- C5H9NO3S [P1, #1]: HSE06+D3(BJ) lowest zone-center optical phonon frequency (negative if imaginary) 67.81 cm⁻¹
- Ti2TaFe [P4/mmm]: MACE-MPA-0 (machine-learned potential) lowest zone-center optical phonon frequency (negative if imaginary) 123.5 cm⁻¹
- C6H9FO4 [P212121], at 6 GPa: r2SCAN+D3(BJ) lowest zone-center optical phonon frequency (negative if imaginary) 55.43 cm⁻¹
- YSb2O4Cl [P4/mmm, #123]: N12 lowest zone-center optical phonon frequency (negative if imaginary) 66.30 cm⁻¹
- magnesium zirconium oxide Mg2Zr3O8 [C2/m, #12]: SevenNet-l3i5 (machine-learned potential) lowest zone-center optical phonon frequency (negative if imaginary) 84.87 cm⁻¹
- Ta-Nb-Sn compound TaNbSn4 [I422, #97]: DFT (PBEsol) lowest zone-center optical phonon frequency (negative if imaginary) 91.71 cm⁻¹
- Rh4AuSn3 [P4/mmm]: PET-OMat-S (machine-learned potential) lowest zone-center optical phonon frequency (negative if imaginary) 75.95 cm⁻¹
- titanium cobalt palladium silicide Ti2CoPd2Si4 [P-3m1, #164]: MACE-MPA-0 (machine-learned potential) lowest zone-center optical phonon frequency (negative if imaginary) 49.98 cm⁻¹
- Ni-Co-Sn compound NiCoSn8 [C222, #21]: PET-OMat-S (machine-learned potential) lowest zone-center optical phonon frequency (negative if imaginary) 41.84 cm⁻¹
- SiGe [P-6m2], -0.75% biaxial strain in the (10-10) plane: DFT (PBEsol) lowest zone-center optical phonon frequency (negative if imaginary) 58.50 cm⁻¹
- strontium iridium hydride Sr2IrH5 [I4mm, #107]: DFT-LDA lowest zone-center optical phonon frequency (negative if imaginary) 116.2 cm⁻¹
- platinum cobalt germanide Pt4Co4Ge [I4/mmm, #139]: DFT (PBEsol) lowest zone-center optical phonon frequency (negative if imaginary) 89.80 cm⁻¹
- CGe8Si3 [P3m1, #156]: GFN1-xTB (tight binding) lowest zone-center optical phonon frequency (negative if imaginary) -132.9 cm⁻¹
- Ga3AlNP3 [Pmm2, #25]: PET-OMat-S (machine-learned potential) lowest zone-center optical phonon frequency (negative if imaginary) 84.66 cm⁻¹
- NbZn2Co [P4/mmm]: HSE06 hybrid DFT lowest zone-center optical phonon frequency (negative if imaginary) 97.40 cm⁻¹
- Hf4ZnGaN2 [P-6m2]: PET-OMAD-S (machine-learned potential) lowest zone-center optical phonon frequency (negative if imaginary) 49.50 cm⁻¹
- Mn-Ni-Al compound MnNi3Al2 [P-3m1, #164]: SevenNet-l3i5 (machine-learned potential) lowest zone-center optical phonon frequency (negative if imaginary) 75.81 cm⁻¹
- Ti-Nb-Ir compound TiNb5Ir2 [P-4m2, #115]: SevenNet-l3i5 (machine-learned potential) lowest zone-center optical phonon frequency (negative if imaginary) 55.66 cm⁻¹
- sodium uranium oxide NaUO4 [R-3m, #166], (0001) plane strained biaxially by +3.6%, remaining dimensions unchanged: r2SCAN meta-GGA lowest zone-center optical phonon frequency (negative if imaginary) 95.56 cm⁻¹
- Mn-Fe-Co-Ni compound MnFeCo2Ni [Fmm2, #42]: SevenNet-0 (machine-learned potential) (remark: doubtful: it relaxed to a cell whose proportions differ from the given one's by over 8%) lowest zone-center optical phonon frequency (negative if imaginary) -100.8 cm⁻¹
- Mn-Co-Ni compound Mn3Co3Ni2 [Immm, #71]: DFT (PBEsol) lowest zone-center optical phonon frequency (negative if imaginary) 43.66 cm⁻¹
- Ca2Sb2O7 [P21, #4]: r2SCAN meta-GGA lowest zone-center optical phonon frequency (negative if imaginary) 50.08 cm⁻¹
- Pd6Mg2B [Fm-3m]: MACE-MPA-0 (machine-learned potential) lowest zone-center optical phonon frequency (negative if imaginary) 67.32 cm⁻¹
- CS2 [P42/mnm, #136], +0.75% isotropic strain within the (001) plane: vdW-DF lowest zone-center optical phonon frequency (negative if imaginary) 64.10 cm⁻¹